Computed values

indium gallium arsenide (InGaAs2), In primary knock-on atom (PKA), CuAu-ordered zinc blende structure, bonded to 4 As, 144-atom cell at 0 K, kicked along [1 0.68 -0.52], 62° from pointing at a bonded neighbour, on a line that passes 1.3 Å from the As atom 4.7 Å ahead, one trajectory after a recoil of 10.9 eV; r²SCAN molecular dynamics; E_pot(t = 75.52 fs) − E_pot(perfect crystal) 5.89 eV; E_pot(t = 116.37 fs) − E_pot(perfect crystal) 6.57 eV; E_pot(t = 168.87 fs) − E_pot(perfect crystal) 7.72 eV; E_pot(t = 251.37 fs) − E_pot(perfect crystal) 8.19 eV; E_pot(t = 371.37 fs) − E_pot(perfect crystal) 6.98 eV; E_pot(t = 558.87 fs) − E_pot(perfect crystal) 6.74 eV
Si2N2O (disilicon dinitride oxide), N primary knock-on atom (PKA), sinoite structure, axes c < b < a, bonded to 3 Si, 200-atom cell at 0 K, kicked about 3° off the line of one of its bonds, away from that neighbour, 60° from pointing at a bonded neighbour, 14° from the c axis, on a line that passes 1.1 Å from the N atom 2.5 Å ahead, one trajectory after a recoil of 15.7 eV; r2SCAN (remark: not checked against measurements); trajectory's peak potential energy above that of the defect-free crystal 12.64 eV